Computed values

With DFT (r2SCAN), we obtain for ScNbCoSi<sub>2</sub> (C2/m) a ⟨d<sub>NN</sub>⟩ (Nb site, 15-fold coordination) of 3.028 Å.